r²SCAN+SOC predicts that the (100) surface of MnP-type IrSi (Pnma) (13.9 Å film) (remark: doubtful: it includes the strain energy of another functional's geometry) has a surface energy of 2.72 J m⁻².